Crystal; Space group; System; Method; Calculated minimum vertical band gap [eV]
BaScAgS2Se; Cmcm, #63; at 2 GPa; DD-PBE0; 2.101
InSiTe3; P-31m; +2.4% biaxial strain in the (0001) plane; DFT-r2SCAN; 0.984